Calculated properties

| compound | symmetry | system | method | remark | result |
|---|---|---|---|---|---|
| AgIn | P4/mmm | +1% biaxial strain in the (100) plane, other dimensions held | DFT-PBEsol | - | nearest-neighbor distance averaged over all atoms 3.041 Å; d_min(Ag–first shell) 3.041 Å; longest Ag–X distance (X = first-shell neighbor) 3.107 Å |
| tetragonal SrTiO₃ | I4/mcm, tetragonal | fixed SrSnO₃ cell | DFT-PBEsol | - | nearest-neighbor distance averaged over all atoms 2.176 Å; Ti-site bond length averaged over the 6 nearest neighbours 2.023 Å |
| orthorhombic Sc₃GaAl₂N₆ | Amm2, orthorhombic | (100) plane strained biaxially by +2.4%, remaining dimensions unchanged | DFT (r2SCAN) | - | nearest-neighbor distance averaged over all atoms 2.016 Å; d_min(Sc–first shell) 2.094 Å; longest Sc–X distance (X = first-shell neighbor) 2.274 Å |
| orthorhombic SrZn₂ | Imma, orthorhombic | fixed LaZn₂ cell | DFT-PBEsol | - | nearest-neighbor distance averaged over all atoms 2.769 Å; Sr-site bond length averaged over the 16 nearest neighbours 3.366 Å |
| rhombohedral ordered HgS₀.₅Se₀.₅ | R3̄m, rhombohedral | fixed Pb₂SSe cell | DFT-PBE | - | nearest-neighbor distance averaged over all atoms 3.038 Å; Hg-site bond length averaged over the 6 nearest neighbours 3.056 Å |
| rhombohedral MnSbS₃ | R3̄, rhombohedral | (0001) plane strained biaxially by -2.4%, remaining dimensions unchanged | rVV10 | - | nearest-neighbor distance averaged over all atoms 2.397 Å; d_min(S–first shell) 2.337 Å; longest S–X distance (X = first-shell neighbor) 2.947 Å |
| MnFeNi6 | P4/mmm | -3.6% biaxial strain in the (001) plane, other dimensions held | DFT-PBEsol | - | nearest-neighbor distance averaged over all atoms 2.385 Å; d_min(Mn–first shell) 2.385 Å; longest Mn–X distance (X = first-shell neighbor) 2.446 Å |
| BeSiCS | - | freestanding sheet | DFT-PBE | - | nearest-neighbor distance averaged over all atoms 1.900 Å; distance between the outermost atomic planes 3.154 Å; unit-cell edge length a 3.237 Å; S-site bond length averaged over the 3 nearest neighbours 2.272 Å |
| Na3In2F5 | I4/mmm | on the lattice of Na3Li2F5 | DFT-PBEsol | - | nearest-neighbor distance averaged over all atoms 2.014 Å; In-site bond length averaged over the 6 nearest neighbours 2.403 Å |
| monoclinic W₂MoCrN₄ | Cm, monoclinic | (100) plane strained biaxially by +1.5%, remaining dimensions unchanged | DFT-PBE | doubtful | nearest-neighbor distance averaged over all atoms 2.124 Å; d_min(Cr–first shell) 2.077 Å; longest Cr–X distance (X = first-shell neighbor) 2.229 Å |
| HfSn₃S₈ | - | freestanding sheet, ε_biax = -1% in plane | DFT-PBEsol | - | nearest-neighbor distance averaged over all atoms 2.547 Å; distance between the outermost atomic planes 2.983 Å; d_min(Hf–first shell) 2.545 Å; longest Hf–X distance (X = first-shell neighbor) 2.545 Å |
| monoclinic Al₆Se₇ | P2₁/m, monoclinic | fixed In₆Se₇ cell | DFT-PBE | - | nearest-neighbor distance averaged over all atoms 2.524 Å; average Al-site bond length (first coordination sphere) 2.827 Å |
| Ga₄TeSe₂S | - | freestanding sheet | DFT (r2SCAN) | - | nearest-neighbor distance averaged over all atoms 2.444 Å; distance between the outermost atomic planes 4.952 Å; unit-cell edge length a 3.813 Å; lattice constant b 6.576 Å; Ga-site bond length averaged over the 4 nearest neighbours 2.474 Å |
| rhombohedral ordered GaP₀.₅Sb₀.₅ | R3m, rhombohedral | fixed Ga₂AsSb cell | DFT-PBE | - | nearest-neighbor distance averaged over all atoms 2.510 Å; P-site bond length averaged over the 4 nearest neighbours 2.520 Å |
| SnSiO4 | F-43m | on the lattice of GeSiO4 | DFT-PBE | doubtful | nearest-neighbor distance averaged over all atoms 1.583 Å |
| orthorhombic NbTiV₂Si₄ | Pmmm, orthorhombic | (010) plane strained biaxially by +2%, remaining dimensions unchanged | DFT-PBEsol | - | nearest-neighbor distance averaged over all atoms 2.543 Å; d_min(Nb–first shell) 2.657 Å; longest Nb–X distance (X = first-shell neighbor) 2.931 Å |
| monoclinic ordered Ge₁.₅Si₁.₅N₄ | Cc, monoclinic | [010]–[001] shear strain: +4.5% | DFT-PBEsol | - | nearest-neighbor distance averaged over all atoms 1.769 Å; d_min(Si–first shell) 1.736 Å; longest Si–X distance (X = first-shell neighbor) 1.793 Å |
| CoCu3Al3 | R3m | +2.4% biaxial strain in the (0001) plane, other dimensions held | DFT-PBEsol | - | nearest-neighbor distance averaged over all atoms 2.528 Å; d_min(Cu–first shell) 2.560 Å; longest Cu–X distance (X = first-shell neighbor) 2.758 Å |
| orthorhombic Ca₂RuO₄ | Cmce, orthorhombic | (001) plane strained biaxially by +2%, remaining dimensions unchanged | DFT (r2SCAN) | - | nearest-neighbor distance averaged over all atoms 2.104 Å; d_min(O–first shell) 1.952 Å; longest O–X distance (X = first-shell neighbor) 2.343 Å |
| cubic Cu₄NH | P4̄3m, cubic | (001) plane strained biaxially by +2.4%, remaining dimensions unchanged | DFT-PBEsol | - | nearest-neighbor distance averaged over all atoms 1.689 Å; d_min(N–first shell) 1.858 Å; longest N–X distance (X = first-shell neighbor) 1.858 Å |
| Ti2N2O | Cmc21 | -4.5% uniaxial strain along [100], other dimensions held | DFT-PBE | - | nearest-neighbor distance averaged over all atoms 1.841 Å; d_min(N–first shell) 1.896 Å; longest N–X distance (X = first-shell neighbor) 1.911 Å |
| monoclinic ordered Ta₀.₅Nb₀.₅C | C2/m, monoclinic | fixed TaWC₂ cell | DFT (r2SCAN) | - | nearest-neighbor distance averaged over all atoms 2.196 Å; Nb-site bond length averaged over the 6 nearest neighbours 2.219 Å |
| rhombohedral BaSnS₂ | R3̄m, rhombohedral | fixed PbSnS₂ cell | DFT-PBEsol | - | nearest-neighbor distance averaged over all atoms 2.873 Å; Ba-site bond length averaged over the 6 nearest neighbours 2.994 Å |
| orthorhombic TiWO₅ | Pmm2, orthorhombic | fixed SnWO₅ cell | DFT-PBE | - | nearest-neighbor distance averaged over all atoms 1.878 Å; Ti-site bond length averaged over the 6 nearest neighbours 2.070 Å |